1. PdNiGe2 (Pmn2_1, #31), (010) facet, 11.3-Å-thick slab: PBE calculated band gap 0.00 eV